Simulation summary

At the DFT-PBEsol level, the band of the symmetric Hf-O stretch of OH bonded to Hf (mixed with the motion of the slab's own bonds; one mode per cell) at the reacting site before the step O-H* + O-Hf(OH)3* → (O)2Hf(OH)2* + H2O (earlier: HfCl4 binds at O-H and loses Cl as HCl, then H2O replaces the grafted group's Cl with OH, releasing HCl (three times)) on amorphous SiO2 with 4.1 OH per nm² (1.5 nm² cell) (remark: such values missed their lab check in r2SCAN+rVV10; one small patch, and a learned potential made the glass; less sure, as it couples to atoms that were held) shows a harmonic wavenumber of 690 cm⁻¹.
At the DFT-PBEsol level, the band of the bend of GeH bonded to Ge and two Si (2 modes per cell) at the reacting site after the step PH3(g) → PH2* + H* (at two bonded surface atoms (bare Ge and bare Ge)) on otherwise H-covered Si(110) (1.3 nm² cell) (remark: the product may have lower forms) shows an intensity-weighted average harmonic wavenumber of 547 cm⁻¹.
At the r²SCAN+rVV10 level, a gain peak (mostly the C-O stretch of CO bonded to Mo; the highest in wavenumber of 3 such) in the infrared difference spectrum (after less before, reacting groups only, field normal to the surface, 20 cm-1 line width) of the step Mo(CO)6 → Mo(CO)5* + CO* on bare Cu(111) (0.9 nm² cell) (remark: such values missed their lab check in r2SCAN+rVV10; the product may have lower forms) shows a harmonic wavenumber of 2106 cm⁻¹.
According to rev-vdW-DF2, the band of the rock of NH2 bonded to Si (4 modes per cell) at the reacting site before the step Ru(chd)(CO)3 → Ru(chd)(CO)2* + CO (chd = 1,3-cyclohexadiene) on (0001)-oriented β-Si$_3$N$_4$ with 6.0 NH$_2$ and 6.0 NH surface species per nm² (in-plane cell area of 1.5 nm²) (remark: such values missed their lab check in r2SCAN+rVV10; less sure, as it couples to atoms that were held) has an intensity-weighted average harmonic wavenumber of 869 cm⁻¹.
According to HSE06 at r²SCAN's lattice, O$_\text{i}$–Y$_\text{La}$ in hexagonal lanthanum sesquioxide (P$\bar{3}$m1, no. 164) (charge 0, at a 6-fold site of O, C1 symmetry, local vibrational mode: the only one, mainly a stretch of O-O) (remark: its lab check passed, but had no case like this) has a harmonic wavenumber of 1017 cm⁻¹.
According to RPBE at r²SCAN's lattice, Si$_\text{Al}$–B$_\text{Al}$ in aluminium nitride (charge -1, C1 symmetry, local vibrational mode: the 2nd highest of 4, mainly a stretch of N-B, in a phonon gap) (remark: its lab check passed, but had no case like this) has a harmonic wavenumber of 605 cm⁻¹.
According to rev-vdW-DF2, the band of the antisymmetric Ir-O stretch of O bonded to three Ir (2 modes per cell) at the reacting site after the step OH* → O* + H* (earlier: OH is adsorbed alone) on pristine Ir(111) (in-plane cell area of 1.0 nm²) (remark: such values missed their lab check in r2SCAN+rVV10; the product may have lower forms) has an intensity-weighted average harmonic wavenumber of 352 cm⁻¹.
According to r²SCAN+rVV10, a gain peak (mostly the C-H stretch of CH bonded to two C and Ru; the higher in wavenumber of 2 such) in the infrared difference spectrum (after less before, reacting groups only, field normal to the surface, 20 cm-1 line width) of the step RuCp2 → Ru(C5H5)* + C5H5* on p(2×2)-O on Ru(0001) at a quarter monolayer in hcp hollows (in-plane cell area of 1.0 nm²) (remark: such values missed their lab check in r2SCAN+rVV10; the product may have lower forms) has a harmonic wavenumber of 3245 cm⁻¹.
At the RPBE at r²SCAN's lattice level, W$_\text{Hf}$–Si$_\text{Hf}$ in ordered Hf$_{0.5}$Zr$_{0.5}$O$_2$ (Pc, no. 7) (polar orthorhombic phase, Hf and Zr in alternate (001) planes, charge +2, C1 symmetry, local vibrational mode: the 3rd highest of 3 found about its light atoms) (remark: its lab check passed, but had no case like this; may lie within the host's longitudinal optical band) shows an ω$_{harm}$ (96-site cell, 1 k-point) of 806 cm⁻¹.
According to HSE06 at r²SCAN's lattice, H$_\text{i}$–Ta$_\text{Zr}$ in monoclinic zirconium(IV) oxide (P2$_1$/c, no. 14) (charge -1, C1 symmetry, local vibrational mode: the 3rd highest of 3) has a harmonic wavenumber of 981 cm⁻¹.
According to PBEsol at r²SCAN's lattice, C$_\text{O}$–C$_\text{O}$ in o-hafnium(IV) oxide (Pca2$_1$, no. 29) (charge +4, at a 4-fold site of O, C1 symmetry, local vibrational mode: the 3rd highest of 4) (remark: its lab check passed, but had no case like this) has a harmonic wavenumber of 939 cm⁻¹.
According to DFT-r2SCAN, C$_\text{i}$–Sn$_\text{C}$ in carbon (Fd$\bar{3}$m, no. 227) (charge -2, Cs symmetry, local vibrational mode: the 6th highest of 6 found about its light atoms, mostly of atoms other than the defect's C) (remark: the defect has a further local mode, which wasn't calculated) has a harmonic wavenumber of 1398 cm⁻¹.
According to DFT-PBEsol, the band of the O-H stretch of hydrogen-bonded OH bonded to two Zn (one mode per cell) at the reacting site after the step O-H* + O-WF5* → (O)2WF4* + HF (earlier: WF6 binds at O-H and loses F as HF) on amorphous InGaZnO$_4$ with 6.9 OH/nm² (in-plane cell area of 1.2 nm²) (remark: such values missed their lab check in r2SCAN+rVV10; one small patch, and a learned potential made the glass; the product may have lower forms) has a harmonic wavenumber of 3405 cm⁻¹.
According to PBEsol at r²SCAN's lattice, F$_\text{i}$–B$_\text{C}$ in 4H-carborundum (P6$_3$mc, no. 186) (4H polytype, charge +1, Cs symmetry, local vibrational mode: the highest of 2, mainly a stretch of F-B) (remark: may lie within the host's longitudinal optical band) has a harmonic wavenumber of 1001 cm⁻¹.
According to HSE06 at r²SCAN's lattice, N$_\text{O}$–Li$_\text{Ga}$ in β-gallium sesquioxide (charge +3, at a 4-fold site of Ga and a 3-fold site of O, C1 symmetry, local vibrational mode: the 2nd highest of 3, mainly a stretch of O-N) (remark: its lab check passed, but had no case like this) has a harmonic wavenumber of 1377 cm⁻¹.
According to DFT-r2SCAN, H$_\text{i}$–B$_\text{In}$ in indium monophosphide (charge -1, C3v symmetry, local vibrational mode: the 6th highest of 7 found about its light atoms, in a phonon gap) (remark: its lab check passed, but had no case like this; the defect has a further local mode, which wasn't calculated) has a harmonic wavenumber of 274 cm⁻¹ and an ω$_{harm}$ (defect B: ¹¹B → ¹⁰B) of 275 cm⁻¹.